Calculated properties

Within DFT (r2SCAN), tetragonal ordered ScSb0.2As0.8 (I4/m, No. 87) is found to have an occupation n_3d per Sc atom of 1.8, a Sc 3d-band center vs. EF (occupied states) of -2.43 eV, an occupation n_5s per Sb atom of 1.6, a Sb 5s-band center vs. EF (occupied states) of -9.40 eV, an occupation n_5p per Sb atom of 4.0 and a Sb 5p-band center vs. EF (occupied states) of -2.46 eV.
MnFe14Co (Cmmm) was studied in DFT (r2SCAN), where its occupation n_3d per Mn atom equals 5.8, its Mn 3d-band center vs. EF (occupied states) equals -2.08 eV, its occupation n_3d per Fe atom equals 6.8, its Fe 3d-band center vs. EF (occupied states) equals -2.38 eV, its occupation n_3d per Co atom equals 7.8 and its Co 3d-band center vs. EF (occupied states) equals -2.51 eV.